Calculated properties

1. orthorhombic Cs2Ni2CoS4 in Fmmm: r2SCAN+rVV10 volume per atom 23.6 Å³/atom
2. rhombohedral CaNiSi2 in R-3m: DFT (PBEsol) lowest optical-branch frequency at the BZ center (negative for an imaginary mode) 137.7 1/cm, ρph(300 K) in the ab plane 11.29 micro-ohm cm, c-axis electron-phonon resistivity at 300 K 22.11 micro-ohm cm, EPC constant λ 0.284, conduction-electron mean free path at 300 K 11.61 nm
3. RbCrS2 in R3m, +1% biaxial strain in the (10-10) plane: DFT (PBEsol) largest local magnetic moment (spin contribution) 2.851 μ_B, energy relative to the unstrained structure 1.550 meV atom⁻¹, ⟨σ∥⟩ (tension positive) 1.181 GPa
4. tetragonal RbAgC2 in P4/mmm: r2SCAN meta-GGA ρ 3.371 g cm⁻³, ⟨dNN⟩ 1.937 Å, cell length a 4.497 Å, cell parameter along the c axis 5.294 Å, mean distance between the rubidium site and the 8 closest atoms 3.240 Å